Computed values

[r²SCAN] PdZr₆Sb [Pm-3], lattice parameters set to Ti₆PdSb values: dimensionless electron–phonon coupling λel-ph = 0.331, electronic MFP λe (T = 300 K) = 5.819 nm
[HISS] YFe2Ga2C [P4/mmm]: V/N = 13.2 A^3/atom